Calculations on tetragonal SnTiPb2O6 (space group I4mm) ((001) biaxial strain, ε = +1.6%) with PBEsol yield a V/N of 13.2 Å3/atom.
Calculations on monoclinic Ru3Cr3P2 (space group Pm) with PBEsol yield a V/N of 12.4 Å3/atom.
With PBE, we obtain for Sc2InGaSe6 (space group P-6m2) a V/N of 26.3 Å3/atom.
With PBE+rVV10L, we obtain for orthorhombic Ni2GeSi (space group Pmc2_1) ((001) biaxial strain, ε = -3%) a V/N of 12.6 Å3/atom.
Calculations on trigonal BiSbTe3 (space group P3m1) with MACE-MPA-0+D3(BJ) (machine-learned potential) yield a V/N of 32.7 Å3/atom.
Calculations on monoclinic In2SrBaO5 (space group Cc) (+0.5% strain applied along the [100] axis) with SevenNet-0 (machine-learned potential) yield a V/N of 17.0 Å3/atom.
With PBE, we obtain for monoclinic Sn2NiCuAg4 (space group Pm) a V/N of 17.5 Å3/atom.
With MACE-MPA-0 (machine-learned potential), we obtain for orthorhombic PtCoFe2 (space group Amm2) (+1.5% strain applied along the [001] axis) a V/N of 13.0 Å3/atom.
Calculations on triclinic NbLi8K2SbO10 (space group P1) with PBEsol yield a V/N of 10.8 Å3/atom.
With PET-OMAD-S (machine-learned potential), we obtain for orthorhombic MoW2N3 (space group Imm2) (ordered Imm2 structure with 42% unlike-atom pairs) a V/N of 10.0 Å3/atom.
Calculations on trigonal WTiC (space group P3m1) with PBEsol yield a V/N of 12.3 Å3/atom.
With PBEsol, we obtain for monoclinic SnSiO4 (space group P2_1/c) (under 5 GPa pressure) a V/N of 9.6 Å3/atom.